Computed values

| Crystal | System | Theory | Remark | Result |
|---|---|---|---|---|
| O vacancy in the vicinity of the a-InGa3Zn2O8/a-HfO2 interface | site with 2 Ga and 1 In neighbors in amorphous InGa3Zn2O8, 2.5 Å away from interface 1 | TASK | one site in one model; a metastable level in HSE06; the glass itself may hold the carrier; includes a wider rearrangement of the stack; not converged with the cell's size; a lower structure may be missing; the same calculation in HSE06 missed its lab check | trap energy ET − EV for the +2/+1 transition, with respect to the a-InGa3Zn2O8 valence band 2.37 eV |
| complex of a Ga vacancy and added H near the a-Al2O3/a-InGa3Zn2O8 heterointerface | 2.2 Å from interface 1 on the amorphous InGa3Zn2O8 side | r2SCAN | one site in one model; a metastable level in HSE06; the glass itself may hold the carrier; the defect moves or rebonds away from this site; includes a wider rearrangement of the stack; the same calculation in HSE06 missed its lab check | trap energy ET − EV for the 0/-1 transition, with respect to the a-InGa3Zn2O8 valence band 1.03 eV |